First-principles data

crystal & symmetry & case & method & remark & result \\
\hline
a-InGaZnO$_4$ (cooling rate 270 K/ps) & - & O vacancy (charge +1; the missing O was bonded to 1 Ga and 2 Zn; nearest metals Ga at 1.6 Å, Zn at 2.0 Å, Zn at 2.4 Å, Ga at 2.7 Å and Ga at 2.7 Å) & HSE06 on r²SCAN geometries & not checked against measurements; a learned potential made the glass; this form is never the stable one in HSE06 & root-mean-square width of the entire electron spin resonance spectrum arising from indium, gallium and hydrogen hyperfine interactions 80.2 mT; standard deviation σ of the entire In, Ga and H hyperfine pattern in ESR after removing the nucleus with the largest contribution 9.6 mT; normalized participation ratio of the spin density (~170-atom cell) 0.033 \\
amorphous oxide with a metal composition of In:Ga:Zn = 1:3:6 & - & O atom (bonded to 1 In, 1 Ga and 1 Zn; 2.43 Å from the defect) at interstitial H (charge -1; as H on metal; nearest metals Zn at 1.6 Å, Zn at 1.7 Å, Ga at 2.3 Å, Zn at 2.9 Å and Zn at 3.0 Å) & r2SCAN meta-GGA & not checked against measurements; a learned potential made the glass; usually not the lowest form at this charge; without the cell's charged background, about 0.2 eV higher per unit of positive charge; with the core hole its sign may differ & initial-state O 1s core-level shift (CLS) from the mean O binding energy in the defect-free film -0.35 eV; defect-induced initial-state shift in the O 1s binding energy of the same atom 0.10 eV \\
aqueous half-reaction [Co(NH3)2(H2O)4]³⁺ + e⁻ ⇌ [Co(NH3)2(H2O)4]²⁺ & - & - & LC-ωPBE-D3(BJ)/SMD//B3LYP-D4 with no outer waters and a literature proton hydration energy & the same calculation in ωB97M-V/SMD missed its lab check; the method's mean absolute error on like measurements is 0.44 V & standard-state reduction potential referenced to SHE 1.83 V \\
amorphous SiO$_2$ surface with an OH density of 4.1 nm⁻² & - & reaction O-H* + Ge2H6 → O-GeH3* + GeH4, cell footprint 1.45 nm² & ωB97M-V//r²SCAN+rVV10 & r2SCAN+rVV10 missed its lab check on barriers; one patch of a glass that a learned potential made; the slab has a lower form & activation energy E$_a$ referenced to the adsorbed state 2.26 eV; transition-state level, with the zero of energy at the separated reactants 1.68 eV \\
the reaction (CH3)2NNH2* → N(CH3)2* + NH2* on Ir(111) & - & - & RPBE//rev-vdW-DF2 & - & activation energy (E$_a$) relative to the adsorbed reactant state 0.20 eV; transition-state energy referenced to the vapor-phase reactant -0.27 eV \\
substrate-free HfO$_2$ film 5 cation layers thick, cut parallel to the (100) plane of the tetragonal P42/nmc crystal & - & hkl relative to a 3.6 Å × 3.6 Å × 5.2 Å cell, unpassivated & HSE06 on r²SCAN+rVV10 geometries & not checked against measurements & surface energy σ (mean of both faces) 1.6 J m-2; ΔE$_{tot}$ w.r.t. the bulk P21/c phase 890.5 meV per cation; parent-crystal ΔE vs. bulk monoclinic (P21/c) 154.7 meV per cation; magnitude of the vacuum-level step across the film 0.00 eV \\
W-site Hf in free-standing 2H-WS$_2$ single layer & - & - & HSE06 hybrid DFT & such values missed their lab check & charge-state transition level (0/−) referenced to the VBM 0.85 eV; charge-state transition level (0/−) under the CBM 1.51 eV; Fermi-level position of the 0/-1 charge-state transition, with the vacuum level as zero -5.26 eV; charge-state transition level (−/2−) referenced to the VBM 1.87 eV; charge-state transition level (−/2−) under the CBM 0.49 eV; Fermi-level position of the -1/-2 charge-state transition, with the vacuum level as zero -4.24 eV \\
Ru2Al3 & I4/mmm & Cl migration by the interstitial mechanism & PBEsol on rescaled r²SCAN geometries & not checked against measurements; reaching this path from the most stable site may cost more & migration barrier for 3D diffusion without ZPE correction 2.67 eV; 3D diffusion barrier with r2SCAN zero-point correction 2.66 eV \\
mono-F-terminated Si(100)-(2×1) (one F bonded to each dimer atom) & - & etch step (*Si)GeF3 + HF(g) → *SiH + GeF4(g) (HF breaking the last Ge-Si back bond; once the site has reacted with 2 F2; Ge in place of the reacting Si atom), simulation cell with a 1.18 nm² cross-section parallel to the surface & r²SCAN+rVV10 & - & Si-H distance of the newly formed bond in the product 1.48 Å \\
adsorbate-free Al (111) facet & - & Cl atom (bonded to Al of the surface; Cl-surface Al 2.09 Å) of the adsorbed product of the step MoO2Cl* → MoO2* + Cl* (earlier: MoO2Cl2 dissociates at its bond to Cl), coverage = 0.91/nm2 & PBEsol ΔSCF on r²SCAN+rVV10 geometries & its lab check passed, but had no case like this; the product may have lower forms & chlorine 2p3/2 electron binding energy below the Fermi level after calibration against a single experimental peak 199.25 eV \\
HfSiO4 & I41/amd & Cu on Hf's site, in its lowest form at each charge & r2SCAN meta-GGA & not checked against measurements & charge-state -2 relaxation volume, Fermi level pinned to the valence band edge 0.8 Å3; relaxation volume ΔV$_{rel}$ of the -2 charge state, Fermi energy at the conduction band edge -7.1 Å3 \\
SiH3SiH2 adsorbed on Si-terminated ZrSi2(021) (axes c < a < b) & - & - & rev-vdW-DF2 & this method missed its lab check & formation energy w.r.t. SiH$_4$(g) + H$_2$(g) -1.28 eV \\
Ag & Fm-3m & jump of one solute Zn atom into a neighboring Ag vacancy, 2.9 Å jump with fractional vector 0, 0.5, 0.5 & r²SCAN + a wind-force scattering model & this method missed its lab check & electron-wind coefficient K = Z*$_{wind}$ ρ for current along the jump (negative for a push along the electron flow) -178 μΩ·cm \\
gas-phase dissociation Si(iPr)F3 → SiF3 + iPr & - & - & CCSD(T)//ωB97X-D3(BJ) & not checked against measurements & 0 K bond dissociation energy 4.05 eV \\
single N-for-O substitution in an amorphous oxide with cation composition In:Ga:Zn = 2:1:3 & - & O site with d(O–Ga) = 1.87 Å and d(O–Zn) = 1.97, 2.02, 2.20 Å in the defect-free cell & HISS & a learned potential made the glass; not checked against measurements, and a related check on crystals missed; one site in one model & ΔE$_{rxn}$ of O vacancy filling (½N$_2$ reference, charge 0 → -1, E$_F$ = E$_C$, negative when favored) -0.39 eV; ΔE$_{rxn}$ of O vacancy filling (½N$_2$ reference, charge +2 → -1, E$_F$ = E$_C$, negative when favored) 0.03 eV \\
hydroxylated m-ZrO$_2$($\bar{1}$11) with 4.5 × 10¹⁴ bridging OH/cm² & - & reaction [C5H7O2]* + Ru(tmm)(CO)3 → [C5H7O2]Ru(tmm)(CO)2* + CO (Ru(tmm)(CO)3 = tricarbonyl(trimethylenemethane)ruthenium) at a full inhibitor layer of acetylacetone (enol) (bound by Hacac + OH* → C5H7O2* + H2O; 3.0 per nm²), less one molecule per cell,, cell footprint 1.33 nm² & optB88-vdW//r²SCAN+rVV10 & not checked against measurements; from a constrained structure, not a true saddle; the reference layer relaxed to a lower form & transition-state level, with the zero of energy at the separated reactants 1.54 eV; activation energy E$_a$ referenced to the adsorbed state 2.29 eV \\